First-principles data

When CsMnVO4 (space group R-3m) is calculated with PBE+U, the ΔHf is -2.4 eV atom⁻¹. When V2OCl2 (space group P-3m1) is calculated with r2SCAN+rVV10, the ΔHf is -1.9 eV atom⁻¹. When NbSeIBr2 (space group P2/c) is calculated with r2SCAN, the ΔHf is -0.9 eV atom⁻¹. When lanthanum orthotantalate (space group #15) is calculated with HSE06, the ΔHf is -3.4 eV atom⁻¹.